{"compound": "amorphous HfO2 with 6.7 OH per nm²", "system": "reaction O-H* + MoCl5 → O-MoCl4* + HCl at a full inhibitor layer of bis(dimethylamino)dimethylsilane (bound by SiMe2(NMe2)2 + H* → SiC4H12N* + C2H7N; 1.7 per nm²), less one molecule per cell,, 1.19 nm² cell", "method": "rev-vdW-DF2//r2SCAN+rVV10", "remark": "not checked against measurements; one patch of a glass that a learned potential made", "reaction energy from the separated reactants to the adsorbed products [eV]": -1.54, "reaction energy including product desorption, relative to the separated reactants [eV]": -1.16}
{"compound": "bare Mo(110)", "system": "reaction Mo(CO)6 → Mo(CO)5* + CO* at a full inhibitor layer of N,N-dimethylaniline (bound by PhNMe2 → C8H10N* + ½ H2; 2.0 per nm²), 1.54 nm² cell, gas at 10 Pa", "method": "transition-state theory on rev-vdW-DF2//r2SCAN+rVV10", "remark": "not checked against measurements; from a constrained structure, not a true saddle; with estimated vibrations", "Arrhenius activation energy of the surface reaction starting from the adsorbed state at 250 °C [eV]": 0.37, "decadic logarithm of the rate coefficient in s⁻¹ for reaction out of the adsorbed state at 250 °C": 5.4, "log10 γ (γ = reaction probability per collision) at 250 °C": -7.3}
{"compound": "bare TiN(100)", "system": "reaction Mo(MeCp)(CO)2(NO) → O* + C8H7MoNO2* (Mo(MeCp)(CO)2(NO) = dicarbonyl(methylcyclopentadienyl)(nitrosyl)molybdenum) at a full inhibitor layer of aniline (bound by aniline → C6H6N* + ½ H2; 4.5 per nm²), 1.78 nm² cell, gas at 10 Pa", "method": "transition-state theory on r2SCAN+rVV10", "remark": "not checked against measurements; from a constrained structure, not a true saddle; its electronic state is in doubt; the final products' energy is unknown; with estimated vibrations", "log10 of the net rate per site in s⁻¹ at 150 °C, for this reaction in the absence of competing ones": -38.5, "log10 of the net rate per site in s⁻¹ at 250 °C, for this reaction in the absence of competing ones": -31.8, "log10 of the net rate per site in s⁻¹ at 350 °C, for this reaction in the absence of competing ones": -27.3}
{"compound": "bare Ru(0001) vs. a-TiO2 (4.1 OH/nm²)", "system": "initial uptake of (ethylcyclopentadienyl)(pyrrolyl)ruthenium with no inhibitor, precursor gas at 10 Pa", "method": "transition-state theory on r2SCAN+rVV10 (no better than guessing on published processes)", "remark": "this method missed its lab check on sticking probabilities; first steps on ideal surfaces, not a film's selectivity; one patch of a glass that a learned potential made; this approach missed its lab check on selectivity; uptake on Ru(0001) may be too high", "log10 of the uptake selectivity for Ru(0001) over TiO2 (ratio of rates) at 350 °C": 0.7}
{"compound": "Si0.5Ge0.5(100) terminated with OH on the Si atom and H on the Ge atom of every dimer, on alternate sides of the row", "system": "reaction O-H* + MoF6 → O-MoF5* + HF, A = 1.22 nm² per cell", "method": "optB88-vdW//r2SCAN+rVV10", "remark": "not checked against measurements; one random arrangement of the alloy", "reaction energy from the separated reactants to the adsorbed products [eV]": -1.40, "reaction energy including product desorption, relative to the separated reactants [eV]": -1.01, "product desorption energy [eV]": 0.39}
{"compound": "bare Ru(0001)", "system": "HfCl4 adsorbed on a full inhibitor layer of imidazole (bound by imidazole → C3H3N2* + ½ H2; 4.4 per nm²), less one molecule per cell,, 1.57 nm² cell", "method": "transition-state theory on r2SCAN+rVV10", "remark": "not checked against measurements; with estimated vibrations", "Arrhenius activation energy of molecular desorption at 250 °C [eV]": 2.65, "log10 A (s⁻¹), molecular desorption, 250 °C": 17.6, "lg(k_des/s⁻¹), molecular desorption, T = 150 °C": -13.9, "lg(k_des/s⁻¹), molecular desorption, T = 250 °C": -7.9, "lg(k_des/s⁻¹), molecular desorption, T = 350 °C": -3.8}
{"compound": "bare Co(0001) surface", "system": "H2O adsorbed on a full inhibitor layer of ethanol (bound by EtOH → C2H5O* + ½ H2; 5.4 per nm²), A = 1.47 nm² per cell", "method": "RPBE//r2SCAN+rVV10", "remark": "r2SCAN+rVV10 missed its lab check on layers' densities and losses; includes a rearrangement of the surface", "molecular adsorption energy (negative if bound) [eV]": 0.71}
{"compound": "OH-terminated disordered RuO2 layer on Ru(0001) at 3.8 OH/nm², modelling native ruthenium oxide", "system": "reaction Ru(chd)(CO)3 → Ru(CO)3* + chd* (Ru(chd)(CO)3 = tricarbonyl(1,3-cyclohexadiene)ruthenium), A = 1.57 nm² per cell", "method": "r2SCAN+rVV10", "remark": "this method missed its lab check on barriers; a lower, reacted state exists; one patch of a glass that a learned potential made; the saddle may be that of another motion", "barrier height measured from the adsorbed state [eV]": 1.49}
{"compound": "bare C54-TiSi2(001)", "system": "reaction MoO2Cl2 → MoO2Cl* + Cl* at a full inhibitor layer of butylphosphonic acid (bound by BuPO3H2 → PC4H10O3* + H*; 3.8 per nm²), less one molecule per cell,, 1.57 nm² cell", "method": "optB88-vdW//r2SCAN+rVV10", "remark": "not checked against measurements; the slab has a lower form", "reaction energy from the separated reactants to the adsorbed products [eV]": -3.34}
{"compound": "amorphous Si3N4 with surface densities of 4.3 NH2 and 4.3 NH per nm²", "system": "reaction N-H* + Ru(dmpd)2 → N-Ru(dmpd)* + Hdmpd (Ru(dmpd)2 = bis(2,4-dimethylpentadienyl)ruthenium), 1.16 nm² supercell, gas pressure 10 Pa", "method": "transition-state theory on r2SCAN+rVV10", "remark": "this method missed its lab check on sticking probabilities; its edge-sharing tetrahedra may be unusually reactive; one patch of a glass that a learned potential made; the slab has a lower form", "log10 γ (γ = reaction probability per collision) at 250 °C": -8.9}
{"compound": "hexagonal La2O3(0001) surface with a hydroxyl density of 10.0 OH/nm²", "system": "reaction [C4H9S]* + Ru(tmm)(CO)3 → [C4H9S]Ru(tmm)(CO)2* + CO (Ru(tmm)(CO)3 = tricarbonyl(trimethylenemethane)ruthenium) at a full inhibitor layer of butanethiol (bound by BuSH + OH* → C4H9S* + H2O; 5.8 per nm²), A = 1.20 nm² per cell", "method": "optB88-vdW//r2SCAN+rVV10", "remark": "not checked against measurements; from a constrained structure, not a true saddle; the slab has a lower form; the surface has many forms, and lower ones may exist", "ΔE‡ relative to the separated reactants [eV]": 5.84, "barrier height measured from the adsorbed state [eV]": 6.31}
{"compound": "a-WO3 surface (4.1 OH nm⁻²) representing the native oxide of tungsten", "system": "H2 adsorbed on a full inhibitor layer of butylphosphonic acid (bound by BuPO3H2 + OH* → PC4H10O3* + H2O; 1.4 per nm²), A = 1.46 nm² per cell", "method": "HSE06-D3(BJ)//r2SCAN+rVV10", "remark": "r2SCAN+rVV10 missed its lab check on layers' densities and losses; one patch of a glass that a learned potential made", "molecular adsorption energy (negative if bound) [eV]": -0.09}